Simulation summary

r2SCAN gives Sc₃HfH₈ [I4/mmm, tetragonal] a calculated band gap of 0.00 eV.